Relaxed structures from a DFT study of the aqueous cleavage of the Ti-O bond of Ti(OH)3-OTi(OH)3 (a cluster model of TiO2) by Cl⁻; 3 further explicit waters

They can include metastable forms and fragments. Learned potentials proposed many of the starting structures.

An intermediate (1 Cl, 12 H, 10 O and 2 Ti atoms, charge -1, singlet), relaxed in B3LYP-D4 in a continuum of water:
25
pbc="F F F"
O 0.801 -2.445 -0.906
Ti -0.737 -1.36 -0.734
O -0.346 -0.339 -2.289
O -1.993 -2.74 -0.638
O -0.309 -0.517 0.743
Ti -0.106 1.241 1.574
O 1.989 0.594 1.791
O -0.633 0.974 3.121
O -1.663 1.955 0.681
Cl 0.951 3.452 1.896
O 0.93 1.704 -0.872
O 2.954 -1.143 0.033
O -2.561 -0.019 -0.802
H 0.923 -2.984 -1.703
H -1.101 0.107 -2.703
H 2.347 -0.066 1.125
H 2.606 1.342 1.798
H -2.869 -2.639 -0.239
H -2.368 2.298 1.25
H 0.605 2.575 -1.142
H 0.496 1.063 -1.481
H 3.543 -1.786 0.455
H 2.197 -1.677 -0.333
H -3.351 -0.381 -0.372
H -2.304 0.79 -0.256

An intermediate (1 Cl, 12 H, 10 O and 2 Ti atoms, charge -1, singlet), relaxed in B3LYP-D4 in a continuum of water:
25
pbc="F F F"
O -1.376 -1.822 -1.091
Ti 0.666 -1.597 -0.54
O 1.299 -2.129 -1.968
O 0.689 -3.133 0.569
O 0.44 0.418 -0.966
Ti 0.522 2.174 0.02
O 0.429 3.245 -1.246
O 2.375 1.661 0.435
O -1.256 1.687 0.723
Cl 0.682 3.715 1.932
O -2.91 0.274 -0.779
O 2.402 -0.883 0.443
O -0.508 -0.766 1.538
H -2.328 0.884 -0.236
H 2.459 0.145 0.498
H 1.065 -3.944 0.195
H -1.524 -2.179 -1.98
H 2.802 2.122 1.171
H -1.648 2.289 1.372
H -1.98 -1.014 -0.999
H 0.373 0.556 -1.923
H -0.897 0.127 1.349
H 2.536 -1.228 1.338
H -1.256 -1.337 1.764
H -3.056 0.736 -1.618

The products' complex (1 Cl, 12 H, 10 O and 2 Ti atoms, charge -1, singlet), relaxed in B3LYP-D4 in a continuum of water:
25
pbc="F F F"
O 2.653 0.066 2.666
Ti -1.853 0.995 -1.332
O -3.171 0.516 -2.57
O -1.201 -1.09 -1.7
O -0.086 1.351 -1.903
Ti 1.23 -1.35 1.549
O 0.244 -2.208 0.145
O -0.059 0.033 1.982
O 1.063 -2.403 2.818
Cl 3.475 -2.119 0.717
O -2.371 2.775 -1.213
O -2.062 0.472 0.374
O 1.767 0.319 -0.209
H 2.477 0.999 2.465
H -3.789 1.211 -2.844
H -0.615 -1.518 -0.992
H -0.102 -3.095 0.322
H 2.458 -0.08 -0.759
H 0.136 2.287 -2.02
H -2.374 3.234 -0.359
H -0.758 -1.243 -2.549
H 3.569 -0.093 2.381
H -1.281 0.299 0.999
H -0.433 -0.019 2.874
H 1.083 0.662 -0.84

The reactants' complex (1 Cl, 12 H, 10 O and 2 Ti atoms, charge -1, singlet), relaxed in B3LYP-D4 in a continuum of water:
25
pbc="F F F"
O 0.133 -1.25 -2.425
Ti 0.518 -1.642 -0.625
O -1.119 -2.311 -0.204
O 1.886 -2.864 -0.943
O 0.91 0.067 -0.098
Ti 0.501 1.348 1.134
O 1.515 2.882 1.426
O -0.121 2.46 -0.722
O 1.201 0.414 2.635
Cl -3.437 -0.295 0.278
O -1.23 1.377 1.682
O 1.13 -2.078 1.549
O -1.712 0.844 -2.132
H 0.838 -0.856 -2.963
H -1.881 -1.707 -0.007
H 2.046 -3.136 -1.861
H 1.716 3.481 0.69
H -0.738 1.899 -1.279
H 2.139 0.54 2.848
H -0.592 3.29 -0.553
H -1.949 0.853 1.243
H 1.139 -1.228 2.066
H 0.529 -2.673 2.021
H -2.32 0.495 -1.442
H -1.102 0.092 -2.318
